{"compound": "*CH3CHC(O)CCHC + *O → *CH2CHC(O)CCHC + *OH on Mo(110)", "method": "optB88-vdW//rev-vdW-DF2", "remark": "not checked against measurements", "reaction energy relative to isolated adsorbed species, without coadsorbate interactions [eV]": 0.68}
{"compound": "a-InGaZnO (In:Ga:Zn = 4:1:1)", "system": "O atom (neighbours In at 2.12 Å (which has 5 O), In at 2.13 Å (5 O), In at 2.23 Å (6 O), In at 2.62 Å (6 O); 3.22 Å from the defect) at an O vacancy (charge +1; the missing O was bonded to 4 In; nearest metals In at 2.2 Å, In at 2.2 Å, In at 2.3 Å, In at 2.7 Å and In at 3.8 Å)", "method": "r2SCAN meta-GGA", "remark": "not checked against measurements; a learned potential made the glass; it may ionize in a larger cell; this form is never the stable one in HSE06", "oxygen-17 isotropic hyperfine coupling (HFC) [MHz]": -50.2, "smallest-magnitude principal value of the ¹⁷O hyperfine tensor [MHz]": -43.8, "¹⁷O HFC tensor principal value of intermediate magnitude [MHz]": -44.0, "principal value of A(¹⁷O) with the largest magnitude [MHz]": -62.6}
{"compound": "dissociative attachment of a free electron to an isolated PtH molecule producing Pt and H⁻", "method": "CCSD(T)//ωB97X-D3(BJ)", "remark": "not checked against measurements; a ground state's spin is unsure", "thermodynamic threshold energy at 0 K [eV]": 2.76}
{"compound": "gas-phase dissociation SnMe3(CH2SiMe3)⁺ → SnMe3⁺ + CH2SiMe3", "method": "ωB97M-V//ωB97X-D3(BJ)", "remark": "not checked against measurements", "fragmentation energy at 0 K [eV]": 1.07}
{"compound": "clean Ru(0001)", "system": "surface Ru atom (bonded to 9 Ru, and to C of the adsorbate; 0.1 Å above the adsorbate-free surface's top heavy atom) beside reacted COS (split into CO (on Ru) and S (on Ru)), coverage 0.99 per nm²", "method": "r2SCAN on r2SCAN+rVV10 geometries", "remark": "other products may be lower", "initial-state Bader charge of Ru (no core hole) [e]": 0.07, "Bader atomic charge q(Ru) in the core-hole final state, hole charge counted [e]": -0.24}
{"compound": "c-boron nitride", "system": "point defect C_B, charge 0, spin 1/2, about C3v symmetry, nucleus: B with 4 N at 1.55 to 1.60 Å, 2.56 Å from the atom with the most spin, mean of 6 alike", "method": "HSE06 hybrid DFT", "remark": "this charge is never the stable one; in a test radical the isotropic part was over 25% off the all-electron value", "smallest-magnitude ¹¹B A-tensor principal component [MHz]": 2.98, "boron-11 HFC principal value (second largest in magnitude) [MHz]": 3.78, "¹¹B hyperfine tensor eigenvalue of largest magnitude [MHz]": 6.77, "core spin-polarisation contribution to the ¹¹B Fermi contact term [MHz]": -0.87}
{"compound": "A15 trimolybdenum silicide", "system": "averaged over orientations, single crystal with fully diffuse surfaces", "method": "PBEsol + a Boltzmann size-effect model", "remark": "not checked against measurements; its bulk resistivity comes from a calculation that missed its lab check", "ρ(295 K) of a square wire, w = h = 5 nm [uOhm cm]": 30.9, "ρ(295 K) of a square wire, w = h = 10 nm [uOhm cm]": 21.4, "ρ(295 K) of a square wire, w = h = 20 nm [uOhm cm]": 16.7, "ρ(295 K) of a square wire, w = h = 50 nm [uOhm cm]": 14.1}
{"compound": "gaseous ZrCl(OH)3", "system": "name: chlorotrihydroxozirconium", "method": "B2GP-PLYP-D3(BJ)//ωB97X-D3(BJ)", "remark": "not checked against measurements; the ion is at best metastable; a dipole-bound anion wouldn't show in this basis", "adiabatic EA [eV]": -0.07}
{"compound": "clean monoclinic ZrO2(-111) surface", "system": "O atom (in OH; bonded to H, and to Zr of the surface; accepting an H bond from O) of reacted H2O (split into OH (on Zr) and H (on O)), coverage 0.75 per nm²", "method": "r2SCAN on r2SCAN+rVV10 geometries", "remark": "other products may be lower", "initial-state Bader charge of O (no core hole) [e]": -1.27, "Bader atomic charge q(O) in the core-hole final state, hole charge counted [e]": -0.77, "ΔN_Bader of the adsorbate (core-hole state minus ground state, overestimates charge transfer)": 0.29}
{"compound": "dehydrated a-SiO2 (1.4 free OH nm⁻², strained and exposed Si)", "system": "reaction Si3H8 → SiH(SiH3)2* + H* (opening one of the surface's Si-O bonds), 1.45 nm² cell, gas at 10 Pa", "method": "transition-state theory on HSE06-D3(BJ)//r2SCAN+rVV10", "remark": "r2SCAN+rVV10 missed its lab check on sticking probabilities; one patch of a glass that a learned potential made; the slab has a lower form", "Arrhenius activation energy of the reaction from the adsorbed state at 250 °C [eV]": 0.50, "log10 of the rate constant from the adsorbed state in s⁻¹ at 250 °C": 6.8, "log10(k_−1/s⁻¹) for the reverse step at 250 °C": -3.9, "log10 of the gross forward rate per site in s⁻¹ at 250 °C, not corrected for the reverse reaction": 0.1}
{"compound": "aqueous cleavage of the Si-H bond of Si(SiH3)3-H (a cluster model of silicon) by water (helped by ethylenediamine)", "system": "3 further explicit waters, etchant at 1 mol/L, associative path", "method": "ωB97M-V/SMD//B3LYP-D4", "remark": "this method missed its lab check", "gas-phase electronic component of the free-energy barrier at 25 °C [kJ/mol]": 31.5, "implicit solvation term in ΔG‡ (25 °C) [kJ/mol]": 11.0, "vibrational zero-point term in the activation Gibbs energy at T = 25 °C [kJ/mol]": -6.3, "finite-temperature enthalpy correction to the Gibbs free energy barrier (without ZPVE) at 25 °C [kJ/mol]": 0.7, "-TΔS term in the Gibbs free energy barrier at 25 °C [kJ/mol]": 53.6}
{"compound": "amorphous InGaZnO4 with a low mass density of 5.24 g cm⁻³", "system": "O atom (neighbours Ga at 1.84 Å (which has 4 O), Zn at 1.91 Å (4 O), Zn at 2.01 Å (3 O); 3.02 Å from the defect) at interstitial H (charge -1; as H on metal; nearest metals Zn at 1.7 Å, Zn at 1.8 Å, Ga at 3.3 Å, In at 3.5 Å and In at 3.6 Å)", "method": "r2SCAN meta-GGA", "remark": "such values missed their lab check; a learned potential made the glass; usually not the lowest form at this charge; includes a lasting rearrangement of the glass", "¹⁷O NMR quadrupolar coupling parameter C_Q [MHz]": 4.12, "quadrupole asymmetry parameter η": 0.39}